Calculated properties

When MgSe in R3m is calculated with GW (G0W0 from r²SCAN), the calculated maximum bandgap in the neighbourhood of the Fermi energy is 4.381 eV and the calculated energy gap between occupied and unoccupied states is 4.381 eV. In the lab, MgSe (zinc blende, F-43m) shows a band gap of 4.05 eV (300 K).

We ran DFT (LDA) on substitutional In on the C site (In_C) (site 3 of 3) in Ag2CO3 in P-6 (1 out of 6) and found that its calculated maximum bandgap in the neighbourhood of the Fermi energy is 0.241 eV and its calculated energy gap between occupied and unoccupied states is 0.000 eV. In experiments on undoped Ag2CO3 (monoclinic, P21/m), the band gap is 2.5 eV.

When substitutional S on the Se site (S_Se) (next to 3 Na, 2 Sc and 1 Y) in Na2YScSe4 in P2/m (S doping level: 12.5%) is calculated with HISS, the calculated maximum bandgap in the neighbourhood of the Fermi energy is 2.869 eV and the calculated energy gap between occupied and unoccupied states is 2.869 eV.

When a neutral Sb-on-As antisite defect (Sb_As) (next to 4 Al) in InAl3As3Sb in P3m1 (32 atoms/cell) is calculated with DFT (LDA), the calculated maximum bandgap in the neighbourhood of the Fermi energy is 0.323 eV and the calculated energy gap between occupied and unoccupied states is 0.323 eV.

When orthorhombic PbZrO3 is calculated with DFT (LDA), the calculated maximum bandgap in the neighbourhood of the Fermi energy is 2.708 eV and the calculated energy gap between occupied and unoccupied states is 2.708 eV.

When a neutral Mn vacancy in Rb3Mn2Br7 in I4/mmm (24-atom cell) is calculated with DD-r²SCANH (remark: not the ground state), the calculated maximum bandgap in the neighbourhood of the Fermi energy is 2.467 eV, the calculated energy gap between occupied and unoccupied states is 0.000 eV, the total spin magnetic moment of the cell is 13 Bohr magnetons and the maximum atom-resolved spin moment is 4.472 Bohr magnetons.

When the neutral Sn self-interstitial (Sn_i) in Hf2Sn3S4Se6 in P3m1 (45 atoms/cell) is calculated with DFT-r2SCAN, the calculated maximum bandgap in the neighbourhood of the Fermi energy is 0.599 eV and the calculated energy gap between occupied and unoccupied states is 0.000 eV.

We ran DFT-HSE06 on a neutral Al-on-Ga antisite defect (Al_Ga) (site 4 of 4) in InGa4Al3N8 in Cm (32 atoms/cell) and found that its calculated maximum bandgap in the neighbourhood of the Fermi energy is 3.233 eV and its calculated energy gap between occupied and unoccupied states is 3.233 eV.